Simulation summary

Within one-shot HSE06 on r2SCAN+rVV10 orbitals and geometries, a free-standing (010) slab of monoclinic (P21/c) Hf₀.₅Zr₀.₅O₂ with 6 cation layers (Hf and Zr on alternating planes, each surface covered with 2 H₂O per 27 Å² cell) (remark: this method missed its lab check; sensitive to the arrangement of H; the k-mesh can miss a band edge) is found to have an average bulk-referenced IP of the two surfaces of 6.74 eV.
Within optB88-vdW//rev-vdW-DF2, the reaction Al(N(CH3)2)2F* → Al(N(CH3)2)2* + F* on Al/Rh-terminated RhAl(110) (remark: this method puts whole depositions too far uphill) is found to have a surface reaction energy ΔE, each adsorbate in its own cell of 0.87 eV.
The reaction Si2H6(g) + Cl* → SiH3* + SiH3Cl(g) (exchange with a surface group; the two bonds swap partners) at a surface Ge atom next to Si on Cl-covered Si(001)-2×1 (lateral cell area of 2.36 nm²) was studied in ωB97M-V//r2SCAN+rVV10 (remark: not checked against measurements; includes a rearrangement after desorption), where its overall barrier height, largest energy difference between any state and a later, higher one, counting desorption equals 2.19 eV.
Within LDA on r2SCAN+rVV10 geometries, a free-standing (111) slab of monoclinic (P21/c) HfO₂ with 5 cation layers (49 Å² surface cell, 3 H₂O added to each of the top and bottom faces) (remark: not checked against measurements) is found to have an E_form from bulk monoclinic P21/c and free molecular H₂O at 0 K of -63.9 meV per cation.
one H atom captured in an O vacancy in a-InGaZnO_x (In:Ga:Zn = 3:2:1) (q = 0, μ₃-H with r(In–H) = 1.89, 2.06, 2.20 Å and shortest r(O···H) = 2.48 Å) was studied in r²SCAN (remark: a learned potential made the glass), where its Bader charge of the hydrogen atom equals -0.51 e.
Within rev-vdW-DF2, the elementary step CoCl₂* + Zn* → CoCl* + ZnCl* on Co(0001) (remark: this method puts whole depositions too far uphill) is found to have a surface reaction energy ΔE, each adsorbate in its own cell of 0.36 eV.
Within scalar-relativistic Hartree-Fock, the isolated neutral Zr–Os diatomic system (zero of energy at infinitely separated atoms, lowest electronic state obtained) (remark: not checked against measurements; lacks spin-orbit coupling, which matters here) is found to have a pair potential V(r) at r = 1.8 Å of 2.967 eV and a pair potential V(r) at r = 2 Å of 0.832 eV.
the second intermediate in the aqueous cleavage of the Ti-O bond of TiF3-OTi(OH)3 (a cluster model of TiO2) by HCl (3 further explicit waters, etchant at 1 mol/L, its parts already together, a path on which the metal first binds the new group; at this point: with the bond whole and a new group other than water on the metal) was studied in B3LYP-D4/C-PCM, where its Ti(central)–O(leaving) bond length equals 2.109 angstrom, its Ti–Cl bond distance (new bond) equals 2.364 angstrom and its new bond–leaving group bond angle equals 88 °.